First-principles data

Compound  Space group  Case  Functional  Remark  Result
RhPt  P4/mmm  -  RPBE  -  density of states within about 0.2 eV of the Fermi level 1.699 states/eV per atom; mean Fermi velocity 4.282 10⁵ m/s
(100)-oriented Pt3Au2Cu surface  C2/m  film 17.0 angstroms in thickness  GGA-PBEsol  -  density of states within about 0.2 eV of the Fermi level 0.605 states/eV per atom
TaMo3Se5S3  -  two-dimensional crystal  PET-OMat-S (machine-learned potential)  -  formation energy -0.80 eV/atom
HfZrSnSe6  P312  -  r²SCAN+rVV10+SOC  doubtful: it includes the strain energy of another functional's geometry  formation energy -1.12 eV/atom
PbCdSeTe  R3m  neutral lead vacancy defect, 28-atom supercell, elemental reference states  PET-OMat-S (machine-learned potential)  -  formation energy 1.54 eV
HfSnSe4  P2/m  -  PBE+D3(BJ)  -  lattice constant a 6.024 Å; lattice constant b 3.759 Å; lattice constant c 6.669 Å; density 6.744 g/cm³; mean distance to the nearest neighbour 2.687 Å; β of the conventional cell 91.65 °
Hf2Pt2SeS3Te4  -  two-dimensional crystal  PET-OMAD-S (machine-learned potential)  -  energy of mixing from HfPtS2Te2 and HfPtSe2Te2 as such sheets -12.06 meV/atom
ReCoSi2  P2_1  -  GGA-PBE  doubtful: it includes the strain energy of another functional's geometry  formation energy -0.37 eV/atom
CaInAlO4  R3m  -  MACE-MPA-0 (machine-learned potential)  -  lowest optical phonon at the zone centre (negative if imaginary) 89.62 cm⁻¹
(110)-oriented GeSiO4 surface  I4_1md  film 4.4 angstroms in thickness  GGA-PBE  -  ionization potential 8.66 eV
(010)-oriented Ru5Pt surface  Pmmn  film 12.9 angstroms in thickness  GGA-PBEsol  -  density of states within about 0.2 eV of the Fermi level 1.218 states/eV per atom
Zn6S5Se  P3m1  bromine replacing sulfur (site 4 of 5), 1 out of 15  GGA-PBEsol  -  substitution energy 1.90 eV
Ga3Al3As5Sb  P3m1  neutral As vacancy (site 2 of 5), 48-atom cell, from the pure elements  r²SCAN+rVV10  doubtful: it includes the strain energy of another functional's geometry  formation energy 4.36 eV
GaAlNP  Cm  -  HSE06@PBE  -  calculated band gap 0.91 eV
RuIr  C2/m  (100) surface, 13.2 Å film  GGA-PBEsol  -  work function 5.38 eV
(010)-oriented Sn2STe surface  Cm  film 8.5 angstroms in thickness  HSE  -  ionization potential 4.75 eV
(001)-oriented K2NiF4-type K2MnF4 surface  -  film 6.6 angstroms in thickness  LDA  -  ionization potential 2.31 eV
PbSnTe2  P4/mmm  Se substituting for Te (next to 2 Pb and 4 Sn), 1 in 16  GGA-PBEsol  -  substitution energy -0.16 eV
(010)-oriented PtPd3Ni2Si3 surface  Amm2  film 21.1 angstroms in thickness  GGA-PBEsol  -  work function 4.79 eV
(100)-oriented SiHfO4 surface  P4/nbm  film 10.1 angstroms in thickness  revPBE  -  electron affinity 3.24 eV
BiSb3Se3Te3  Pm  -  PET-OMat-S+D3(BJ) (machine-learned potential)  -  lowest optical phonon at the zone centre (negative if imaginary) 43.67 cm⁻¹
ScInTa2O8  Cm  -  MACE-MPA-0 (machine-learned potential)  doubtful: the cell and its end members may not have kept one structure  energy of mixing from ScTaO4 and InTaO4 in the Cmc21 structure 15.24 meV/atom
AgHF2  R-3m  -  GGA-PBEsol  -  volume 13.9 Å³/atom
MgAl2S2Se2  I4_1md  neutral aluminum self-interstitial, 28-atom supercell, elemental reference states  r²SCAN  doubtful: it includes the strain energy of another functional's geometry  formation energy 3.69 eV